First-principles data

Formula & Space group & System & Method & Remark & Result \\
\hline
Y/F co-substituted polar orthorhombic ZrO2, Y at 6.25% of the cation sublattice and F at 3.12% of the anion sublattice & - & fully relaxed, one Zr30Y2O62F2 special quasirandom structure (SQS), single-domain, x_1 along the long axis and x_3 along P, with P referenced to fluorite & DFT-LDA & not checked against measurements & stiffness coefficient C44 84 GPa; stiffness coefficient C55 89 GPa; stiffness coefficient C66 123 GPa \\
isolated neutral Rh–W atom pair & - & lowest unrestricted SCF solution located & scalar-relativistic r2SCAN & - & expectation value of the S² operator with the atoms 1.5 Å apart 3.77; expectation value of the S² operator with the atoms 1.6 Å apart 3.78; expectation value of the S² operator with the atoms 1.8 Å apart 3.79; expectation value of the S² operator with the atoms 2 Å apart 3.80 \\
ScAl2 & Fd-3m & Sc-site vacancy & r2SCAN + dilute-defect thermodynamics & this method missed its lab check on diffusion in compounds & effective formation energy at 300 °C in the stoichiometric crystal 2.01 eV; effective formation energy at 300 °C with 0.2 at.% excess Al 0.95 eV; effective formation energy at 300 °C with 0.2 at.% excess Sc 3.07 eV \\
CaAl4 & I4/mmm & 0.2 atomic percent excess aluminum & RPBE + transition-state theory with r2SCAN vibrations & the same calculation in r2SCAN missed its lab check on diffusion in compounds; a lower path may exist & activation energy for net-transport (non-tracer) diffusion of whole formula units in the basal plane at 300 °C 1.62 eV; log10 of the mass-transport (not tracer) diffusion coefficient of whole formula units in cm²/s at 100 °C in the basal plane -28.7; log10 of the mass-transport (not tracer) diffusion coefficient of whole formula units in cm²/s at 300 °C in the basal plane -21.1; log10 of the mass-transport (not tracer) diffusion coefficient of whole formula units in cm²/s at 400 °C in the basal plane -18.9 \\
the reaction Al(N(CH3)3)* → Al* + N(CH3)3* on Co(0001) & - & - & RPBE//rev-vdW-DF2 & - & intrinsic activation energy of the surface step, from the adsorbed reactant 1.02 eV \\
interstitial F in amorphous Ga-Zn oxide (Ga:Zn = 2:1) & - & charge -1, as a fluoride ion, with F bonded to Ga at 1.92 Å, Zn at 2.10 Å & r²SCAN & a learned potential made the glass & highest harmonic LVM wavenumber of the defect in a rigid host 387 cm⁻¹; atoms-in-molecules (AIM) charge on that fluorine atom -0.79 e \\
amorphous In-Ga-Zn-O (In:Ga:Zn = 2:3:1) & - & O atom (bonded to 3 In; 3.33 Å from the defect) at an O vacancy holding two H (charge 0; as two H on metals; the missing O was bonded to 2 In, 1 Ga and 1 Zn; nearest metals In at 1.8 Å, Ga at 2.1 Å, Zn at 2.4 Å, In at 2.4 Å and In at 3.4 Å) & LAK on r2SCAN geometries & such values missed their lab check; a learned potential made the glass & ¹⁷O quadrupole coupling C_Q (eQV_zz/h) 3.89 MHz \\
the reaction CHCHCCH* → CHCHCC* + H* on Cu(111) & - & - & harmonic transition-state theory on RPBE//rev-vdW-DF2 & - & lg(k_fwd/s⁻¹) at 200 °C 0.6; lg(k_fwd/s⁻¹) at 300 °C 3.0; lg(k_fwd/s⁻¹) at 400 °C 4.6; common logarithm of the rate constant of the back reaction in s⁻¹ per site, at 300 °C and unit coverages 5.2 \\
HfZrO4 & Pc & C on O's site next to F on O's site, an ordered alloy, in its lowest form at each charge & r²SCAN & not checked against measurements & lowest principal value of the elastic dipole tensor for q = +1, E_F = E_VBM (positive = expansive) 3.7 eV; middle eigenvalue of the elastic dipole tensor, charge state +1, E_F at the valence band maximum (positive for lattice expansion) 10.9 eV; maximum principal elastic dipole, charge +1, E_F − E_VBM = 0 (positive for expansion) 15.1 eV \\
defect complex of an oxygen vacancy and an added hydrogen atom near the a-HfO2/a-In2O3 heterointerface & - & in the amorphous In2O3, 1.3 Å away from interface 1 & HISS & one site in one model; a nearby site is lower; a lower state of another sort isn't counted; a lower structure may be missing; the passivant doesn't stay bonded at the defect; its depth differs with its charge; not checked against measurements & detachment energy of hydrogen as a free atom when the Fermi level lies at the valence band edge of amorphous In2O3 5.91 eV; binding energy E_b referenced to an isolated H atom, positive for a bound state, for the Fermi level at the middle of the amorphous In2O3 band gap 4.43 eV; dissociation energy for release of a free H atom, E_F = E_CBM of a-In2O3 2.95 eV \\
amorphous In-Ga-Zn-O (In:Ga:Zn = 3:1:1) & - & H atom (neighbours In at 1.80 Å (which has 5 O), In at 2.17 Å (5 O); nearest O at 2.46 and 2.72 Å) at interstitial H (charge -1; as H on metal; nearest metals In at 1.8 Å, In at 2.2 Å, Ga at 2.9 Å, In at 3.0 Å and Zn at 3.7 Å) & r²SCAN & such values missed their lab check, which had only other elements; a learned potential made the glass; usually not the lowest form at this charge; includes a lasting rearrangement of the glass & C_Q (e²qQ/h) of ²H 0.043 MHz; EFG tensor asymmetry 0.37 \\
Si(100)-(2×1) with the dangling bond of each dimer atom saturated by H & - & band of the bend of SiH bonded to three Si (4 modes per cell) at the reacting site before the step Si-H* + MoO2Cl2 → Si-MoO2Cl* + HCl, simulation cell of 1.2 nm² & r2SCAN+rVV10 & not checked against measurements; this method's intensities are noisy on Si and Ge, and weak ones by twofold or more & IR intensity per cell with the field normal to the surface 1.1 km/mol \\
GeSi3 & P-4m2 & Pt interstitial, chemically ordered alloy & DD-RSH-CAM & this charge state isn't settled & nearest-neighbor Pt-Si distance (charge state +1) 2.34 Å; nearest-neighbor Pt-Si distance (charge state 0) 2.35 Å \\
aqueous half-reaction [Fe(H2O)6]³⁺ + e⁻ ⇌ [Fe(H2O)6]²⁺ & - & - & ωB97M-V/C-PCM//B3LYP-D4 with no outer waters and a literature proton hydration energy & the same calculation in ωB97M-V/SMD missed its lab check & standard reduction potential E° versus the standard hydrogen electrode 2.55 V \\
TiCl4 on O-terminated TiN(111), with a full O layer occupying the next N layer's sites & - & adsorbed as the whole molecule, 1.08 per square nanometre & r2SCAN+rVV10 & an idealized termination & Bader charge on the adsorbate (net, positive for electron loss) 0.01 e; adsorbate-induced work-function shift, Δφ 0.01 eV \\
Cu2O(100) with 5.6 bridging OH per nm² (a model of copper's native oxide) & - & reaction O-H* + HfCp2Cl2 → O-Hf(C5H5)Cl2* + CpH (HfCp2Cl2 = dichlorobis(cyclopentadienyl)hafnium), 1.43 nm² cell & r2SCAN+rVV10 & this method missed its lab check on barriers & E_TS − E_IS, with the adsorbed state as initial state (IS) 1.37 eV; energy of the transition state with respect to the separated reactants 0.09 eV \\
low-density a-InGaZnO4 (ρ = 5.24 g/cm³) & - & In atom (bonded to 6 O; 3.36 Å from the defect) (the lower in coupling of 2 such) at an O vacancy holding two H (charge 0; as two H on metals; the missing O was bonded to 2 Ga and 1 Zn; nearest metals Ga at 1.9 Å, Zn at 2.1 Å, Ga at 2.2 Å, In at 3.4 Å and Ga at 3.7 Å) & LAK on r2SCAN geometries & such values missed their lab check, which had only other elements; a learned potential made the glass & ¹¹⁵In NMR quadrupolar coupling parameter C_Q -273 MHz \\
an adlayer of NH on Mo/Si-terminated tetragonal MoSi2(110) & - & 1.25 nm² cell & rev-vdW-DF2 & - & work function at a coverage of 0.8 per nm² 4.23 eV; average QTAIM (Bader) charge per adsorbate at 0.8 nm⁻² -1.40 e; work function at a coverage of 2.4 per nm² 3.82 eV; average QTAIM (Bader) charge per adsorbate at 2.4 nm⁻² -1.41 e; work function at a coverage of 5.6 per nm² 2.92 eV; average QTAIM (Bader) charge per adsorbate at 5.6 nm⁻² -1.43 e \\
aqueous reaction Si(NH2)(OH)2-N(SiH3)2 + HF2⁻ (Si–N scission, SiN_x cluster model) & - & extra explicit waters: 3, etchant: 1 M, mechanism: associative & ωB97M-V/C-PCM//B3LYP-D4 & this method missed its lab check; the change with temperature is unreliable; probably overstates the barrier, as another protonated group would leave first; ωB97M-V's Si-N barriers are far below those from measured etch rates & log10 of the Eyring rate constant per bond (s⁻¹) at 80 °C and 1 M etchant 3.5 \\
AlHCp adsorbed on Al/Ni-terminated NiAl(110) & - & - & rev-vdW-DF2 & some starts fell apart, so it may be short-lived & Bader charge on the adsorbate (net) 0.20 e; adsorption-induced work function shift Δφ for a surface area of 0.94 nm² per adsorbate -0.66 eV; highest-frequency harmonic mode of the adsorbate 3152 cm⁻¹ \\
an O vacancy in amorphous In-Ga-Zn oxide (In:Ga:Zn = 5:1:6) & - & 162-atom sample no. 5, Fermi level at the conduction band minimum, against ½O2 & HISS & a learned potential made the glass; not checked against measurements & lowest defect formation energy over all sites, charge state +2 3.06 eV; lowest defect formation energy over all sites, charge state 0 3.18 eV \\
the gas-phase ion-pair formation e⁻ + ZnS → Zn⁺ + S⁻ + e⁻ & - & - & B2GP-PLYP-D3(BJ)//ωB97X-D3(BJ) & not checked against measurements & thermochemical threshold at 0 K 8.63 eV \\
SiCl2 adsorbed on the (111) face of NiSi terminated by both nickel and silicon and already bearing 13.0 silicon adatoms per square nanometer & - & A = 1.16 nm² & r2SCAN+rVV10//rev-vdW-DF2 & the same calculation in rev-vdW-DF2 missed its lab check on clean surfaces & E_ad (negative = bound) -2.31 eV; E_ads − E_ads(clean surface), positive if weaker 0.49 eV \\
Lu2AlSi2 & Immm & r2SCAN structure, axes a < b < c & r²SCAN & - & average carrier speed at the Fermi level 6.28 ×10⁵ m/s \\